Calculated properties

trigonal AgF6PtRb in P312, #149, O_F center, x_O = 5.56%; HSE06 (remark: doubtful); calculated widest gap near the Fermi level: 2.218 eV
orthorhombic Ca3F2Sn in Cmcm, #63, Ag_Ca center (4-fold site), 1 in every 12 substituted; GGA-PBEsol; calculated widest gap near the Fermi level: 0.702 eV; calculated gap between filled and empty levels: 0.000 eV
gamma-Nb4N3 in I4/mmm, Y substituting for Nb (5-fold site), 1 in 20; r²SCAN; density of states within about 0.4 eV of the Fermi level: 0.393 states/eV per atom
Fe11Si5 in Pm-3m, Sn substituting for Fe (next to 8 Fe), 9.09% Sn; optB88-vdW; density of states within about 0.4 eV of the Fermi level: 0.624 states/eV per atom; spin polarisation near the Fermi level: 37.40 %; net spin moment of the cell: 8.23 μB; largest spin moment on one atom: 2.586 μB
orthorhombic Al4GaIn2P7 in Imm2, #44, neutral Vac_In center, 28-atom cell, μ_i = μ_i(pure element); TM (remark: doubtful: it includes the strain energy of another functional's geometry); defect formation energy: 4.16 eV
ScBiSe3 in P21/m, (010) surface, 3.9 Å film; r²SCAN; electron affinity: 3.82 eV
tetragonal NbSnTa in I4mm, #107, (100) face, 5.3 Å thick film; HSE06; density of states within about 0.2 eV of the Fermi level: 0.727 states/eV per atom
Ca3Ag3Ga in P-1, Hg substituting for Ga, 1 in 4; TM (remark: doubtful: it includes the strain energy of another functional's geometry); substitution energy: 0.08 eV
orthorhombic B4Mg in Pnma, #62; r²SCAN; calculated widest gap near the Fermi level: 0.443 eV; calculated gap between filled and empty levels: 0.443 eV
rhombohedral AlAs4B3 in R3m, #160, (11-20) face, 3.5 Å thick film; SG4; ionization energy: 5.40 eV
SrScPt2Zn in I-4m2, (100) surface, 6.3 Å film; r²SCAN; mean distance to the nearest neighbour: 2.700 Å; distance between the film's outermost nuclei: 4.155 Å; shortest distance between two atoms: 2.545 Å
tetragonal Co2La2Mg in P4/mbm, #127; PET-OMat-S (machine-learned potential) (remark: without LO-TO splitting); top optical phonon: 230 cm-1